First-principles data

Task: estimate the r2SCAN result for BaCdAsF (space group P4/nmm).
Answer: hole effective mass in the ab plane 0.37 m_0

Task: estimate the r2SCAN+rVV10 result for NaLi2LaBr6 (space group R3).
Answer: hole effective mass in the ab plane 8.2 m_0 and c-axis hole effective mass 2.2 m_0

Q: What does r2SCAN+U give for CaCo(AsO4)F (space group C2/c)?
A: The m* of holes at 8° from the c-axis is 5.5 m_0, the valence-band hole effective mass at an angle of 8° to the reciprocal axis a* is 34 m_0 and the hole effective mass along b is 36 m_0.

Q: What does r2SCAN+rVV10 give for C12H10BrCuN6 (space group P-1)?
A: The effective mass of holes at an angle of 14° to [011] is 34 m_0.

Q: What does r2SCAN+rVV10 give for C13H9BrN4 (space group Cc)?
A: The effective mass of holes at an angle of 3° to [101] is 0.86 m_0 and the effective mass of holes at an angle of 4° to [10−1] is 37 m_0.

Task: estimate the r2SCAN+rVV10 result for Cs3Dy3ZrS8 (space group R-3m).
Answer: hole effective mass in the ab plane 0.60 m_0 and c-axis hole effective mass 13 m_0

Q: What does r2SCAN+U give for magnesium manganite (space group I4_1/a)?
A: The hole effective mass in the ab plane is 1.8 m_0 and the c-axis hole effective mass is 11 m_0.

Q: What does r2SCAN give for BaRuO5 (space group R-3c)?
A: The hole effective mass in the ab plane is 2.7 m_0.

Q: What does r2SCAN give for KAgB2Cl8 (space group R-3)?
A: The hole effective mass in the ab plane is 2.9 m_0 and the c-axis hole effective mass is 47 m_0.

Q: What does r2SCAN+rVV10 give for CsLuP2Se7 (space group C2)?
A: The m* of holes at 22° from the c-axis is 1.8 m_0, the effective mass of holes at an angle of 8° to [101] is 2.1 m_0 and the hole effective mass along b is 2.3 m_0.

Task: estimate the r2SCAN result for GdCrON (space group Pca2_1).
Answer: c-axis hole effective mass 2.5 m_0, m*h,a 3.1 m_0 and hole effective mass along b 8.9 m_0

Q: What does r2SCAN+U give for NaCo3(HAsO4)2(AsO4) (space group C2/c)?
A: The effective mass of holes at an angle of 3° to [10−1] is 10 m_0, the hole effective mass along b is 20 m_0 and the mh at 26° to the (001) plane normal is 41 m_0.

Task: estimate the r2SCAN result for Tl2OsO2F4 (space group C2/m).
Answer: hole effective mass at 11 degrees from the crystallographic a direction 8.7 m_0, hole effective mass along b 9.9 m_0 and mh at 11° to the (001) plane normal 31 m_0

Q: What does r2SCAN+rVV10 give for AuSe4S2Cl2 (space group P-1)?
A: The mh at 20° to the (001) plane normal is 3.2 m_0, the effective mass of holes at an angle of 14° to [1−10] is 5.7 m_0 and the effective mass of holes at an angle of 28° to [110] is 15 m_0.

Q: What does r2SCAN give for Li2ZnH4 (space group Pnma)?
A: The hole effective mass along b is 1.4 m_0, the m*h,a is 1.4 m_0 and the c-axis hole effective mass is 1.5 m_0.

Q: What does r2SCAN+U give for Ti3NbO8 (space group C2/m)?
A: The m* of holes at 45° from the c-axis is 5.7 m_0 and the hole effective mass along b is 8.5 m_0.

Q: What does r2SCAN give for KVO2(HPO4) (space group Pbca)?
A: The hole effective mass along b is 4.8 m_0, the m*h,a is 13 m_0 and the c-axis hole effective mass is 38 m_0.

Task: estimate the r2SCAN+U+rVV10 result for Cs2CoBr2F2 (space group C2/m).
Answer: hole effective mass along b 8.4 m_0, m* of holes at 11° from the c-axis 8.9 m_0 and valence-band hole effective mass at an angle of 11° to the reciprocal axis a* 22 m_0

Q: What does r2SCAN+U give for Li2USnCl8 (space group P-1)?
A: The m* of holes at 2° from the c-axis is 0.76 m_0, the hole effective mass mh* at 4° from the b* axis is 10 m_0 and the hole effective mass at 4 degrees from the crystallographic a direction is 36 m_0.

Task: estimate the r2SCAN result for LiNd6O4(BO3)3F2 (space group C2/c).
Answer: c-axis hole effective mass 7.3 m_0, hole effective mass perpendicular to the bc plane 21 m_0 and hole effective mass along b 27 m_0

Task: estimate the r2SCAN result for Ba3AgSi2O8 (space group C2/m).
Answer: hole effective mass along b 2.9 m_0, valence-band hole effective mass at an angle of 11° to the reciprocal axis a* 3.3 m_0 and m* of holes at 11° from the c-axis 5.0 m_0

Q: What does r2SCAN give for Pm6WO12 (space group R-3)?
A: The hole effective mass in the ab plane is 2.7 m_0 and the c-axis hole effective mass is 9.5 m_0.

Q: What does r2SCAN+rVV10 give for C8H16CuN8Pt (space group P-1)?
A: The effective mass of holes at an angle of 22° to [01−1] is 14 m_0 and the effective mass of holes at an angle of 7° to [1−1−1] is 31 m_0.

Q: What does r2SCAN+rVV10 give for C23H22O5 (space group P1)?
A: The hole mass mh at 6° off the b-axis is 3.5 m_0, the valence-band hole effective mass at an angle of 4° to the reciprocal axis a* is 11 m_0 and the mh at 8° to the (001) plane normal is 39 m_0.